Simulation summary

Formula, Functional, VBO (film − the substrate) [eV], CBO (film − the substrate) [eV]
P-4m2 Ga2AsP(100) [zincblende (110)] on Fd-3m Ge(110), r2SCAN+rVV10 with HSE06 band edges, -0.755, 0.334